Simulation summary

With Boltzmann equation in r2SCAN, we obtain for Sr$_{2}$EuMgSi$_{2}$O$_{8}$ in P2/c, monoclinic (temperature: 300) (remark: without scattering by spins) a mean lattice thermal conductivity in r2SCAN at 300 K of 1.44 W/(m K), a lattice thermal conductivity in its worst direction at 300 K by the Boltzmann equation in r2SCAN of 1.38 W/(m K) and a ratio of the best direction's lattice thermal conductivity to the worst's at 300 K by the Boltzmann equation in r2SCAN of 1.08. With Boltzmann equation in r2SCAN, we obtain for chalcopyrite BeCN$_{2}$ (temperature: 300) a mean lattice thermal conductivity in r2SCAN at 300 K of 420.0 W/(m K), a lattice thermal conductivity in its worst direction at 300 K by the Boltzmann equation in r2SCAN of 410.78 W/(m K), a ratio of the best direction's lattice thermal conductivity to the worst's at 300 K by the Boltzmann equation in r2SCAN of 1.07, a mean width of the phonons, as a share of their frequency, at 300 K by the Boltzmann equation in r2SCAN of 0.08 % and a share of the lattice thermal conductivity that is tunnelling between modes at 300 K by the Boltzmann equation in r2SCAN of 0.24 %. With Boltzmann equation in r2SCAN, we obtain for Mg$_{2}$VO$_{3}$ in I4/mmm, tetragonal (temperature: 300) (remark: without scattering by spins) a mean lattice thermal conductivity in r2SCAN at 300 K of 33.4 W/(m K), a lattice thermal conductivity in its worst direction at 300 K by the Boltzmann equation in r2SCAN of 22.79 W/(m K) and a ratio of the best direction's lattice thermal conductivity to the worst's at 300 K by the Boltzmann equation in r2SCAN of 1.70. With Boltzmann equation in r2SCAN, we obtain for chalcopyrite MgSiAs$_{2}$ (temperature: 300) a mean lattice thermal conductivity in r2SCAN at 300 K of 21.2 W/(m K), a lattice thermal conductivity in its worst direction at 300 K by the Boltzmann equation in r2SCAN of 21.06 W/(m K), a ratio of the best direction's lattice thermal conductivity to the worst's at 300 K by the Boltzmann equation in r2SCAN of 1.02, a mean width of the phonons, as a share of their frequency, at 300 K by the Boltzmann equation in r2SCAN of 0.54 % and a share of the lattice thermal conductivity that is tunnelling between modes at 300 K by the Boltzmann equation in r2SCAN of 0.61 %. Calculations on π-SnSe in P2$_{1}$3, cubic (temperature: 300) with Boltzmann equation in r2SCAN yield a mean lattice thermal conductivity in r2SCAN at 300 K of 0.57 W/(m K), a lattice thermal conductivity in its worst direction at 300 K by the Boltzmann equation in r2SCAN of 0.57 W/(m K), a ratio of the best direction's lattice thermal conductivity to the worst's at 300 K by the Boltzmann equation in r2SCAN of 1.00, a mean width of the phonons, as a share of their frequency, at 300 K by the Boltzmann equation in r2SCAN of 2.37 % and a share of the lattice thermal conductivity that is tunnelling between modes at 300 K by the Boltzmann equation in r2SCAN of 30.75 %. As measured, SnSe (Pnma) has a thermal conductivity of 1 W/(m K) (polycrystal, 300 K, total). Calculations on Zn$_{2}$SiAs$_{2}$Se in I$\bar{4}$m2, tetragonal (temperature: 300) with Boltzmann equation in r2SCAN yield a mean lattice thermal conductivity in r2SCAN at 300 K of 17.0 W/(m K), a lattice thermal conductivity in its worst direction at 300 K by the Boltzmann equation in r2SCAN of 11.84 W/(m K), a ratio of the best direction's lattice thermal conductivity to the worst's at 300 K by the Boltzmann equation in r2SCAN of 1.66, a mean width of the phonons, as a share of their frequency, at 300 K by the Boltzmann equation in r2SCAN of 0.75 % and a share of the lattice thermal conductivity that is tunnelling between modes at 300 K by the Boltzmann equation in r2SCAN of 0.55 %. Calculations on CuTaVO$_{6}$ in P2$_{1}$/c, monoclinic (temperature: 300) with Boltzmann equation in r2SCAN (remark: without scattering by spins) yield a mean lattice thermal conductivity in r2SCAN at 300 K of 4.35 W/(m K), a lattice thermal conductivity in its worst direction at 300 K by the Boltzmann equation in r2SCAN of 2.96 W/(m K) and a ratio of the best direction's lattice thermal conductivity to the worst's at 300 K by the Boltzmann equation in r2SCAN of 2.17. Calculations on CdAlGe3Si3AsS in R3m (temperature: 300) with Boltzmann equation in r2SCAN yield a mean lattice thermal conductivity in r2SCAN at 300 K of 17.7 W/(m K), a lattice thermal conductivity in its worst direction at 300 K by the Boltzmann equation in r2SCAN of 6.07 W/(m K), a ratio of the best direction's lattice thermal conductivity to the worst's at 300 K by the Boltzmann equation in r2SCAN of 3.88, a mean width of the phonons, as a share of their frequency, at 300 K by the Boltzmann equation in r2SCAN of 0.67 % and a share of the lattice thermal conductivity that is tunnelling between modes at 300 K by the Boltzmann equation in r2SCAN of 0.50 %. Calculations on Y$_{4}$O$_{4}$S$_{3}$ in Amm2, orthorhombic (temperature: 300) with Boltzmann equation in r2SCAN yield a mean lattice thermal conductivity in r2SCAN at 300 K of 7 W/(m K), a lattice thermal conductivity in its worst direction at 300 K by the Boltzmann equation in r2SCAN of 3.83 W/(m K), a ratio of the best direction's lattice thermal conductivity to the worst's at 300 K by the Boltzmann equation in r2SCAN of 2.50, a mean width of the phonons, as a share of their frequency, at 300 K by the Boltzmann equation in r2SCAN of 1.43 % and a share of the lattice thermal conductivity that is tunnelling between modes at 300 K by the Boltzmann equation in r2SCAN of 3.75 %. Calculations on Ba3SiTe4Br2 in Cmc21 (temperature: 300) with Boltzmann equation in r2SCAN yield a mean lattice thermal conductivity in r2SCAN at 300 K of 0.70 W/(m K), a lattice thermal conductivity in its worst direction at 300 K by the Boltzmann equation in r2SCAN of 0.56 W/(m K), a ratio of the best direction's lattice thermal conductivity to the worst's at 300 K by the Boltzmann equation in r2SCAN of 1.65, a mean width of the phonons, as a share of their frequency, at 300 K by the Boltzmann equation in r2SCAN of 2.56 % and a share of the lattice thermal conductivity that is tunnelling between modes at 300 K by the Boltzmann equation in r2SCAN of 20.10 %. With Boltzmann equation in r2SCAN, we obtain for YTaRu$_{4}$SnGe in P4/mmm, tetragonal (temperature: 300) (remark: without scattering by electrons) a mean lattice thermal conductivity in r2SCAN at 300 K of 10.2 W/(m K), a lattice thermal conductivity in its worst direction at 300 K by the Boltzmann equation in r2SCAN of 8.49 W/(m K) and a ratio of the best direction's lattice thermal conductivity to the worst's at 300 K by the Boltzmann equation in r2SCAN of 1.31. With Boltzmann equation in r2SCAN, we obtain for HfZrO3S in P21/c (temperature: 300) a mean lattice thermal conductivity in r2SCAN at 300 K of 4.95 W/(m K), a lattice thermal conductivity in its worst direction at 300 K by the Boltzmann equation in r2SCAN of 3.06 W/(m K), a ratio of the best direction's lattice thermal conductivity to the worst's at 300 K by the Boltzmann equation in r2SCAN of 2.01, a mean width of the phonons, as a share of their frequency, in r2SCAN at 300 K of 2.0 % and a share of the lattice thermal conductivity that is tunnelling between modes at 300 K by the Boltzmann equation in r2SCAN of 11.09 %.